Calculations on the reaction CH2CH* → CH2* + CH* on Mo(321) with optB88-vdW//rev-vdW-DF2 (remark: the same calculation in rev-vdW-DF2 missed its lab check; the barrier may be too low, as DFT didn't follow the whole path) yield an activation barrier from the adsorbed reactant of 0.77 eV. Calculations on the reaction Ta((CH3)3CN)(N(CH3)2)3* → Ta((CH3)3CN)(CH3NCH2)(N(CH3)2)2* + H* on Al-terminated Al3Ta(110) precovered with 15.1 H per nm² (in-plane cell area 1.86 nm²) with rev-vdW-DF2 (remark: this method missed its lab check on clean surfaces' barriers) yield an activation barrier from the adsorbed reactant of 1.73 eV and an energy of the transition state relative to the gas-phase reactant of 0.65 eV. With RPBE//rev-vdW-DF2, we obtain for NHN* → NH* + N* on Ru(10-11) an activation barrier from the adsorbed reactant of 0.49 eV. With rev-vdW-DF2, we obtain for the reaction SiClI(a) → SiCl(a) + I(a) on PtSi(011), Si termination, b < a < c axis convention (remark: this method missed its lab check) an activation barrier from the adsorbed reactant of 0.06 eV. With r²SCAN+rVV10//rev-vdW-DF2, we obtain for the reaction CHNH2* → CHNH* + H* on Si-terminated C49-TiSi2(021) (axes a < c < b) (remark: the same calculation in rev-vdW-DF2 missed its lab check; the surface itself rearranges) an activation barrier from the adsorbed reactant of 0.96 eV. With r²SCAN+rVV10//rev-vdW-DF2, we obtain for the elementary step CHOH* + * → CH* + OH* on Ni(111) (remark: the same calculation in rev-vdW-DF2 missed its lab check) an activation barrier from the adsorbed reactant of 0.65 eV. Calculations on the surface reaction MoO(NH)Cl3(ads) → MoOCl3(ads) + NH(ads) on Mo/N-terminated β-Mo2N(001) with rev-vdW-DF2 (remark: this method missed its lab check) yield an activation barrier from the adsorbed reactant of 1.08 eV. With rev-vdW-DF2, we obtain for the reaction Ir(Me-amd)(CO)2* → Ir(CH3NC(CH3)NCH2)(CO)2* + H* on Ir(111) (Me-amd: N,N'-dimethylacetamidinate) (remark: this method missed its lab check; the barrier may be too low, as DFT didn't follow the whole path) an activation barrier from the adsorbed reactant of 0.47 eV and an energy of the transition state relative to the gas-phase reactant of -2.92 eV. With rev-vdW-DF2, we obtain for the elementary step SiH3CH3* + * → CH3* + SiH3* on Cu(111) (remark: this method missed its lab check; a lower path, on which other bonds change too, may exist) an activation barrier from the adsorbed reactant of 1.63 eV and an energy of the transition state relative to the gas-phase reactant of 1.24 eV. Calculations on the reaction CH4* → CH3* + H* on Al-terminated RuAl(100) precovered with 7.4 CH3 per nm² (in-plane cell area 1.07 nm²) with optB88-vdW//rev-vdW-DF2 (remark: the same calculation in rev-vdW-DF2 missed its lab check on clean surfaces' barriers; the layer rearranges into a higher form than its reference, and a lower one may exist) yield an activation barrier from the adsorbed reactant of 1.89 eV, a reverse activation barrier from the separately adsorbed products of 1.14 eV, an energy of the transition state relative to the gas-phase reactant of 1.72 eV and an energy of the transition state less that on the clean surface, both relative to the gas of 0.31 eV. With r²SCAN+rVV10//rev-vdW-DF2, we obtain for the reaction HCN* → CN* + H* on Al-terminated γ-TiAl(110) (remark: the same calculation in rev-vdW-DF2 missed its lab check; the slab's lower magnetic state isn't used) an activation barrier from the adsorbed reactant of 1.05 eV and an energy of the transition state relative to the gas-phase reactant of -1.58 eV. Calculations on the reaction Rh(cyclo[CH2CHCHCHCHCH])(MeCp)* → Rh(MeCp)* + cyclo[CH2CHCHCHCHCH]* on Rh(211) with RPBE//rev-vdW-DF2 (remark: a bond is so stretched that an adsorbate may be little more than its pieces) yield an activation barrier from the adsorbed reactant of 0.31 eV. With optB88-vdW//rev-vdW-DF2, we obtain for the reaction CuCl* → Cu* + Cl* on Al-terminated θ-CuAl2(001) precovered with 6.8 CH3 per nm² (in-plane cell area 1.46 nm²) (remark: the same calculation in rev-vdW-DF2 missed its lab check on clean surfaces' barriers; the surface itself rearranges; the layer rearranges into a higher form than its reference, and a lower one may exist; an adsorbed state may be short-lived; the saddle has no imaginary mode on a rigid slab) an activation barrier from the adsorbed reactant of 0.51 eV. Calculations on splitting of Al(C2H5)2F* into Al(C2H5)F* + C2H5* on the mixed aluminum/nickel-terminated NiAl(110) surface with RPBE//rev-vdW-DF2 yield an activation barrier from the adsorbed reactant of 0.35 eV and an energy of the transition state relative to the gas-phase reactant of -0.07 eV. Calculations on dissociative splitting of P2(ads) to 2 P(ads) over Si-terminated NbSi2 (10-12) with rev-vdW-DF2 (remark: this method missed its lab check; the surface itself rearranges) yield an activation barrier from the adsorbed reactant of 0.75 eV. Calculations on the decomposition of chemisorbed or physisorbed CH2NH2 to surface-bound CH2NH and H on Al/Rh-terminated RhAl(110) with rev-vdW-DF2 (remark: this method missed its lab check) yield an activation barrier from the adsorbed reactant of 0.97 eV. Calculations on CH2C(O)O* → CH2CO* + O* on Pt(111) with optB88-vdW//rev-vdW-DF2 (remark: the same calculation in rev-vdW-DF2 missed its lab check) yield an activation barrier from the adsorbed reactant of 0.96 eV. Calculations on BF2* → BF* + F* on W(110) with r²SCAN+rVV10//rev-vdW-DF2 (remark: the same calculation in rev-vdW-DF2 missed its lab check) yield an activation barrier from the adsorbed reactant of 0.28 eV. With r²SCAN+rVV10//rev-vdW-DF2, we obtain for the reaction SiICH2CHCH2* → SiCH2CHCH2* + I* on Si-terminated CoSi2(111) (remark: the same calculation in rev-vdW-DF2 missed its lab check) an activation barrier from the adsorbed reactant of 0.52 eV. Calculations on the SiH(a) → H(a) + Si(a) dissociation step on the Si-terminated (112) facet of tetragonal MoSi2 with r²SCAN+rVV10//rev-vdW-DF2 (remark: the same calculation in rev-vdW-DF2 missed its lab check; the surface itself rearranges; the saddle is mainly another motion than the bond's breaking) yield an activation barrier from the adsorbed reactant of 0.53 eV. With rev-vdW-DF2, we obtain for the reaction cyclo[C(CH2CH3)(SiCl2)CHCHCHCH]* → cyclo[C(CH2CH3)(SiCl)CHCHCHCH]* + Cl* on Ni-terminated δ-Ni2Si(100) (axes b < a < c) (remark: this method missed its lab check) an activation barrier from the adsorbed reactant of 0.28 eV. With optB88-vdW//rev-vdW-DF2, we obtain for bond scission in adsorbed CH4 yielding CH3* + H* on the Ni/Si termination of NiSi(010) (Miller indices for b < a < c) (remark: the same calculation in rev-vdW-DF2 missed its lab check) an activation barrier from the adsorbed reactant of 1.32 eV and an energy of the transition state relative to the gas-phase reactant of 1.16 eV. Calculations on the reaction TiCpCl* → Ti(Cp)* + Cl* on Al-terminated Al3Ti(110) with r²SCAN+rVV10//rev-vdW-DF2 (remark: the same calculation in rev-vdW-DF2 missed its lab check; may include the slab's own magnetism) yield an activation barrier from the adsorbed reactant of 0.21 eV. With RPBE//rev-vdW-DF2, we obtain for the reaction OH* → H* + O* on Co(0001) an activation barrier from the adsorbed reactant of 1.03 eV. Calculations on the reaction CH3CO* → CH3C* + O* on Ru/Si-terminated CsCl-type RuSi(110) with r²SCAN+rVV10//rev-vdW-DF2 (remark: the same calculation in rev-vdW-DF2 missed its lab check) yield an activation barrier from the adsorbed reactant of 1.10 eV. Calculations on SiH3Cl* dissociation to SiH2Cl* + H* over Si-terminated HfSi(210) (lattice constants b < c < a) with optB88-vdW//rev-vdW-DF2 (remark: the same calculation in rev-vdW-DF2 missed its lab check; it probably has a faster way to split) yield an activation barrier from the adsorbed reactant of 0.24 eV and an energy of the transition state relative to the gas-phase reactant of -1.26 eV. Calculations on scission of CH3Cl* into CH3* and Cl* on Si-terminated MnP-type RhSi(011) (cell axes ordered b < a < c) with rev-vdW-DF2 (remark: this method missed its lab check) yield an activation barrier from the adsorbed reactant of 0.67 eV and an energy of the transition state relative to the gas-phase reactant of 0.23 eV. With r²SCAN+rVV10//rev-vdW-DF2, we obtain for SiO(a) → O(a) + Si(a) on the TaSi2(10-12) surface terminated by Si (remark: the same calculation in rev-vdW-DF2 missed its lab check) an activation barrier from the adsorbed reactant of 0.47 eV and an energy of the transition state relative to the gas-phase reactant of -2.52 eV. Calculations on the surface reaction Ta(NH3)I4(a) → Ta(NH2)I4(a) + H(a) on the N termination of ε-TaN(10-11) with rev-vdW-DF2 (remark: this method missed its lab check; only an estimate, as no saddle converged; further bonds break past the saddle) yield an activation barrier from the adsorbed reactant of 0.81 eV.